Task: estimate the PBE+D3 result for a (100)-oriented Na2BiSbO4 surface (#5) (5.9 Å thick film).
Answer: electron affinity 3.25 eV

Q: What does AM05 give for a neutral missing Ga atom (VGa) in BeAgGaS3 (#2) (36-site supercell, all Δμ = 0 relative to the elemental phases) (remark: doubtful: it includes the strain energy of another functional's geometry)?
A: The formation energy is 3.13 eV.

Task: estimate the GGA-PBE result for Si3CGe2 (P3m1).
Answer: density of states within about 0.2 eV of the Fermi level 0.127 states/eV per atom

Task: estimate the RPBE result for α-PbO (remark: doubtful: it includes the strain energy of another functional's geometry).
Answer: formation energy -1.01 eV per atom
In the lab, PbO (P4/nmm) shows a formation enthalpy of -1.126 eV/atom (litharge, 298 K).